Computed values

According to PBEsol, Pb substituting for Ge in W2MoGeSi5 (P1) (1 in 4) has a cell length a of 4.582 Å, a unit-cell parameter b of 4.575 Å, a cell length c of 6.481 Å, a mean dopant-site bond length (CN = 10) of 2.740 Å and a ΔV_atom/V_atom of 2.036 %.
According to PBE, neutral Se on the Pb site (next to 4 S and 2 Se) in cubic Pb₄SeS₃ (Pm3̄m, #221) (32-atom cell, from the pure elements) (remark: doubtful) has a defect formation energy of 2.51 eV.